elemental silicon-I, Au substitutional paired with a N substitutional (AuSi–NSi), charge +1, spin 1/2, about C1 symmetry, nucleus: Si with 4 Si at 2.32 to 2.36 Å, 6.09 Å from the atom with the most spin by HSE (remark: the isotropic part lacks core polarization) => smallest-magnitude principal value of the ²⁹Si hyperfine tensor -5.21 MHz, intermediate-magnitude principal value of the ²⁹Si hyperfine tensor -6.43 MHz, largest-magnitude principal component of A(²⁹Si) -20.4 MHz